[r2SCAN + T-matrix and Boltzmann transport] rhombohedral ZnInGaO₄ (space group R3m, No. 160), P_{Ga} center, modeled as ordered, q = +2 defects at 1E20/cm³, no phonon scattering by electrons or holes (remark: this method missed its lab check on dopants that give free carriers; the defect's scattering is probably a little low; the real, disordered material conducts heat much less well): lattice thermal conductivity at 300 K (along c) = 15.8 W/(m K)
[ωB97M-V/SMD//B3LYP-D4] second transition state in the aqueous cleavage of the Ge-O bond of Ge(OH)3-OH by H2O2 (keeping its O-O bond), 3 further explicit waters, etchant at 1 mol/L, associative path; at this point: H transfer: Ge-O Wiberg bond order (bond to the leaving group) = 0.70
[ωB97M-V/SMD//B3LYP-D4] aqueous cleavage of the Si-O bond of Si(OH)3-OPO(OH)2 (a cluster model of phosphosilicate glass) by HF with H3PO4, extra explicit H2O: 3, etchant: 1 mol/L, preassociated, mechanism: associative (remark: this method missed its lab check): electronic energy of the reactant complex relative to the separated reactants = -81.3 kJ/mol, electronic energy of the first transition state relative to the separated reactants (Si-F forms and 2 H transfers) = -43.8 kJ/mol, electronic energy of the intermediate relative to the separated reactants (adduct) = -93.9 kJ/mol, electronic energy of the second transition state relative to the separated reactants (Si-O breaks) = -71.4 kJ/mol, electronic energy of the product complex relative to the separated reactants = -101.5 kJ/mol
[PBEsol] α-cristobalite SiO2(101) with 4.9 single silanols per nm², band of the Si-O stretch of O bonded to Hf and Si (mixed with the Hf-O stretch of O bonded to Hf and Si; one mode per cell) at the reacting site before the step O-Hf(C5H5)2Cl* + H2O → O-Hf(C5H5)2(OH)* + HCl (earlier: HfCp2Cl2 binds at O-H and loses Cl as HCl), 1.6 nm² cell: mean length of the stretching bonds = 1.614 Å
[PBEsol] cluster of 6 rhodium atoms on hydroxylated monoclinic HfO₂(1̄11) with 2.3 terminal OH per nm² and 2.3 bridging OH per nm², most favorable adsorption geometry found, cluster unreacted with the surface (remark: the same calculation in r2SCAN+rVV10 missed its lab check; may include a change of the surface itself; a cluster reacted with the surface in this method): binding energy per atom against isolated adatoms (positive if bound) = 1.06 eV
[r2SCAN] HfZrO₄ (space group Pc, No. 7), Y_{Zr}–Vac_{O} pair, O position, neighbour shell 1 Hf + 2 Zr averaging 2.11 Å, spin moment 0 μB at q = -1, 1 μB at q = -2, metastable at q = -1 (remark: one charge is never the lowest (negative U); the pair isn't bound at some charges; such energies were too low in their lab check): vertical photoionization energy (electron release from charge -2) = 0.80 eV
[rev-vdW-DF2//r2SCAN+rVV10] β-Si₃N₄(0001) surface with 6.0 NH₂/nm² and 6.0 NH/nm², reaction N-Si(NCO)3* + NH3 → N-Si(NCO)2(NH2)* + HNCO (co-reactant's ligand exchange; following N-H* + Si(NCO)4 → N-Si(NCO)3* + HNCO; the grafted Si is bonded to one NH of the surface), computational cell spanning 1.50 nm^2 (remark: r2SCAN+rVV10 missed its lab check on barriers; a higher saddle may lie on the way; other bonds change too): overall barrier (largest rise from any state to a later one, desorption included) = 0.66 eV
[HSE06 ΔSCF on r2SCAN+rVV10 geometries] hydroxylated rutile SnO₂(110) slab, 4.7 terminal OH and 4.7 μ-OH per nm², C atom (in CH4InO; bonded to 3 H and In) of the adsorbed product of the step O-InMe2* + H2O → O-InMe(OH)* + CH4 (earlier: InMe3 binds at O-H and loses Me as CH4), coverage = 0.78/nm2 (remark: its lab check passed, but had no case like this; the product may have lower forms): core-level C 1s binding energy (from the vacuum level of the adsorbate-free surface, calibrated to one measured line) = 289.90 eV